DFT results

Formula	Space group	Case	Method	Remark	Highest zone-center phonon [cm-1]	experiment
Ru2CuPtO8	Immm	-0.5% biaxial strain in the (100) plane	DFT-r2SCAN	without LO-TO splitting	744	-
ordered Ga0.5Al0.5N	R3m, No. 160	biaxial ε∥ = +1%, (10-10) plane	DFT-r2SCAN	without LO-TO splitting	785	-
Hf4GaPb	I422	on the lattice of Hf4AlPb	DFT-HSE06	without LO-TO splitting	239	-
ordered Ga0.5Al0.5P	R3m, No. 160	-	N12	without LO-TO splitting	450	-
intermetallic ZrAuAl	P63/mmc, No. 194	[11-20] axis strained uniaxially by +3%	PET-OMAD-S (machine-learned potential)	without LO-TO splitting	316	-
titanium oxide TiO2	P3221, No. 154	-	DFT-PBEsol	without LO-TO splitting	975	TiO2 (rutile, P42/mnm): highest zone-centre phonon = 826 cm⁻¹ (B2g, highest Raman-active mode)
Sc2S	P4/nmm	-0.75% biaxial strain in the (100) plane	DFT-PBEsol	without LO-TO splitting	371	-
ZrAsSe	Immm, No. 71	-	DFT-r2SCAN	without LO-TO splitting	247	-
CaF2-type PtGa2	-	+2% uniaxial deformation along [001], cell otherwise fixed	DFT-HSE06	without LO-TO splitting	163	-
Na2HgSiSSe3	Cm	-	DFT-r2SCAN	without LO-TO splitting	512	-
RaSrBiAsO6	R3	-	PET-MAD-S 1.6 (machine-learned potential)	without LO-TO splitting	638	-
MgB2SeS3	Cm	+2.25% biaxial strain in the (100) plane	PET-OMat-S+D3(BJ) (machine-learned potential)	without LO-TO splitting	747	-
Zn4As2IBr	I-4	+0.8% biaxial strain in the (100) plane	DFT-r2SCAN	without LO-TO splitting	295	-
intermetallic TiRh2	Cmmm, No. 65	+1% equibiaxial strain in (001), other strain components zero	DFT-HSE06	without LO-TO splitting	278	-
tantalum copper germanide TaCuGe2	P4/nmm, No. 129	-	DFT-HSE06	without LO-TO splitting	246	-
RhAsTe	Pmn21, No. 31	-	PET-OMAD-S (machine-learned potential)	without LO-TO splitting	250	-